First-principles data

At the BEEF-vdW level, hexagonal dinickel germanide (Ni$_{2}$Ge) in P6$_{3}$/mmc shows an electronic density of states near the Fermi level (within about 0.4 eV) of 0.609 states/eV per atom. According to GGA-PBEsol, Sn replacing Si (site 1 of 2) in orthorhombic Hf$_{2}$MoPtSi$_{2}$ in Pmc2$_{1}$ (1 in every 8 substituted) has an electronic density of states near the Fermi level (within about 0.4 eV) of 0.591 states/eV per atom. At the r²SCAN level, Ga replacing Al (site 2 of 2) in orthorhombic Sr$_{3}$LaTaAl$_{3}$O$_{12}$ in Amm2 (1 in every 6 substituted) shows an electronic density of states near the Fermi level (within about 0.4 eV) of 0.437 states/eV per atom. According to rev-vdW-DF2, Zr replacing Ti in tetragonal TiV$_{5}$W$_{2}$ in I4/mmm (1 in every 4 substituted) has an electronic density of states near the Fermi level (within about 0.4 eV) of 1.396 states/eV per atom. According to DFT-LDA, cubic Hf$_{2}$Zr$_{6}$ON in Fm$\bar{3}$m has an electronic density of states near the Fermi level (within about 0.4 eV) of 0.845 states/eV per atom. At the HSE level, Mn replacing Mo (12-fold site) in monoclinic Mo$_{3}$Al$_{8}$ in C2/m (1 in every 9 substituted) shows an electronic density of states near the Fermi level (within about 0.4 eV) of 0.137 states/eV per atom, a spin polarisation in the vicinity of the Fermi level of -20.68 %, a total magnetic moment per cell of 2.884 μ_B and a maximum site-projected spin moment of 3.431 μ_B. According to HSE, a neutral Ti vacancy (15-fold site) in orthorhombic Ti$_{3}$Ni$_{2}$Si$_{3}$ in Cmcm (48-atom simulation cell) has an electronic density of states near the Fermi level (within about 0.4 eV) of 0.424 states/eV per atom. According to r²SCAN, a neutral Cr vacancy in InCrFBr2 in P4/mmm (30-atom cell) has an electronic density of states near the Fermi level (within about 0.4 eV) of 0.081 states/eV per atom, a spin polarisation in the vicinity of the Fermi level of 98.25 %, a total magnetic moment per cell of 18 μ_B and a maximum site-projected spin moment of 3.159 μ_B. According to HSE, a neutral Zr vacancy in a sheet of zirconium monochloride (ZrCl) (36-atom simulation cell) has an electronic density of states near the Fermi level (within about 0.4 eV) of 0.281 states/eV per atom. At the r²SCAN level, tetragonal Co$_{8}$Fe$_{4}$Si$_{3}$Ge in P4/mmm shows an electronic density of states near the Fermi level (within about 0.4 eV) of 0.371 states/eV per atom, a maximum site-projected spin moment of 3.178 μ_B and an energy relative to the composition-weighted average of Co$_{2}$FeSi and Co$_{2}$FeGe in their Pm$\bar{3}$m forms of 3.728 meV/atom. At the GGA-PBEsol level, Pb substituting for Sn in MgAg2Sn in P4/mmm (1 in 8) shows an electronic density of states near the Fermi level (within about 0.4 eV) of 0.297 states/eV per atom. At the r2SCAN+rVV10 level, Rh replacing Co (next to 9 Co and 3 Fe) in rhombohedral Fe$_{2}$Co$_{3}$Ni$_{2}$ in R3m (8.33% Rh substitution) shows an electronic density of states near the Fermi level (within about 0.4 eV) of 0.883 states/eV per atom, a spin polarisation in the vicinity of the Fermi level of -68.86 %, a total magnetic moment per cell of 49.42 μ_B and a maximum site-projected spin moment of 2.918 μ_B. According to HSE, neutral Ir on the Ge site in hexagonal LaIrGe in P6$_{3}$/mmc (24-atom simulation cell) has an electronic density of states near the Fermi level (within about 0.4 eV) of 0.588 states/eV per atom. According to r2SCAN+rVV10, Fe replacing Co (next to 8 Co and 4 Ir) in tetragonal Ir$_{3}$Co$_{5}$ in I4/mmm (1 in every 20 substituted) has an electronic density of states near the Fermi level (within about 0.4 eV) of 1.018 states/eV per atom, a spin polarisation in the vicinity of the Fermi level of -38.67 %, a total magnetic moment per cell of 50.01 μ_B and a maximum site-projected spin moment of 3.193 μ_B. At the HSEsol level, a neutral N interstitial in Mg2Ni3Si in R-3m (24-atom cell) shows an electronic density of states near the Fermi level (within about 0.4 eV) of 0.294 states/eV per atom. At the optB88-vdW level, rhombohedral La$_{6}$Ir$_{2}$CoAu in R3 shows an electronic density of states near the Fermi level (within about 0.4 eV) of 0.824 states/eV per atom.